First-principles data

| Crystal | Space group | Functional | Remark | Top optical phonon [cm-1] |
|---|---|---|---|---|
| hexagonal Zr2FeN | P6_3/mmc, #194 | GGA-PBEsol | without LO-TO splitting | 500 |